Computed values

We ran revPBE+D3 on α-NbO2 (No. 88) and found that its bulk modulus is 220 GPa. As measured, NbO2 (I41/a) has a bulk modulus of 235 GPa.